Calculated properties

* O in the asymmetric 52.2° Σ75 GB with boundary planes (3 -4 0) and (2 -11 10) in CsCl-structure RuAl, most stable arrangement found, 1.5 solute atoms per nm²: DFT-r2SCAN smallest distance between an oxygen atom and any aluminum atom 1.78 Å, average Bader partial charge on solute oxygen atoms -1.55 e, average Voronoi volume per O solute atom 11.2 Å^3
* (-102) TB in monoclinic ZrO2: DFT-r2SCAN (remark: from thin grains and few k-points, so it can be tenths of an eV off) highest occupied level relative to the bulk valence band maximum 0.31 eV, lowest unoccupied state energy referenced to the bulk conduction-band minimum -0.17 eV
* triclinic hafnium zirconate in P-1, Ti-on-Hf substitution (Ti_Hf), alloy with ordered site occupancies: DFT-HSE06 (remark: this charge state isn't settled) dNN(Ti–O) at q = +2 1.90 Å, Δr(Ti) from the lattice site, q = +2 0.25 Å, dNN(Ti–O) at q = 0 1.87 Å, Δr(Ti) from the lattice site, q = 0 0.10 Å, dNN(Ti–O) at q = -1 2.02 Å, Δr(Ti) from the lattice site, q = -1 0.06 Å
* bare monoclinic HfO2(-111), Cl atom (bonded to O of the surface) of reacted Cl2 (split into Cl (on O) and Cl (on Hf)), coverage 0.76 per nm²: r²SCAN ΔSCF on r²SCAN+rVV10 geometries (remark: not checked against measurements; other products may be lower; less sure, as electrons probably drifted into a level that the hole pulls down) chemical shift ΔEb of the chlorine 2p3/2 binding energy relative to chlorine bonded to chlorine in Cl2 vapour -2.02 eV, core-hole relaxation part of ΔEB(Cl 2p3/2) w.r.t. Cl bound to a neighbouring Cl in gas-phase Cl2 -2.08 eV
* the reaction CoO(Cp)* → Co(Cp)* + O* on Co(0001): harmonic transition-state theory on rev-vdW-DF2 (remark: this method missed its lab check on barriers; the barrier may be too low, as DFT didn't follow the whole path; the barrier may be far too high, as the path may not begin at the reactant's lowest pose) log10(k1/s⁻¹), forward step, T = 200 °C 5.8, log10(k1/s⁻¹), forward step, T = 300 °C 7.0, log10(k1/s⁻¹), forward step, T = 400 °C 7.8, lg(k_rev/s⁻¹) at 300 °C, site-normalised, unit coverages 6.6
* α-SnO in P4/nmm, B on Sn's site, in the growth that favours it most, with chemical potentials relative to the elements of -2.13 eV for B and 0 eV for Sn: r²SCAN+rVV10 with HSE06 band edges (remark: an unsure finite-size correction; not checked against measurements) formation energy (charge +1, Fermi level at VBM) 1.69 eV, energy of defect formation with the Fermi level at the gap centre 1.82 eV
* cubic boron nitride in F-43m, C substituting for N at the (111) coherent twin boundary, ortho-twin, in the -1 charge state: DFT-r2SCAN (remark: not checked against measurements) dopant segregation energy at the site closest to the fault plane, taken from the side of the polar fault with the lower dopant energy, negative values meaning segregation is favored 0.046 eV, dopant segregation energy at the most favorable site near the fault, taken from the side of the polar fault with the lower dopant energy, negative values meaning segregation is favored -0.024 eV
* pair of neutral Be and Se atoms in vacuum, lowest state found, impact parameter b = 0, vs. Ecm: scalar-relativistic LDA (remark: not checked against measurements) distance of closest approach r0 at E = 1000 eV 0.3182 Å, distance of closest approach r0 at E = 3000 eV 0.1902 Å